Calculated properties

At the r2SCAN level, Al on Ga's site next to a vacancy of Ga in wurtzite GaN (space group P63mc) (charge -3, C1 symmetry, local vibrational mode: the 3rd highest of 5 found about its light atoms, in a phonon gap) shows a fraction of the mode's kinetic energy on one N atom 1.79 Å from the defect Al atom of 0.33, a fraction of the mode's kinetic energy localized on the defect's Al atom of 0.30, a fraction of the mode's kinetic energy on a nearby Ga atom (larger contribution of 2 such atoms) of 0.10, a fractional contribution of a nearby gallium atom to the kinetic energy of the mode (lesser of 2 such contributions) of 0.10, a fraction of the mode's kinetic energy on one N atom 1.90 Å from the defect Al atom of 0.03 and a fraction of the mode's kinetic energy on one N atom 1.91 Å from the defect Al atom of 0.03.
According to r2SCAN, silicon-site magnesium adjacent to a silicon-on-carbon antisite in 4H-CSi (4H polytype, charge +3, Cs symmetry, local vibrational mode: the 2nd highest of 4, mostly of atoms other than the defect's Si, in a phonon gap) has a mode localisation by kinetic energy fraction on the more weakly participating of 2 Si neighbours 2.44 Å from the defect's Si of 0.03 and a fractional contribution to the mode kinetic energy from one Si neighbor 2.49 Å from the defect's Si of 0.02.
According to r2SCAN, hafnium-site silicon adjacent to the hafnium vacancy in HfO$_{2}$ (space group Pca2$_{1}$) (charge -4, C1 symmetry, local vibrational mode: the 2nd highest of 3, mainly a stretch of O-Si) has a fraction of the mode's kinetic energy on one O atom 1.65 Å from the defect Si atom of 0.53, a fraction of the mode's kinetic energy localized on the defect's Si atom of 0.31 and a fraction of the mode's kinetic energy on one O atom 1.66 Å from the defect Si atom of 0.05.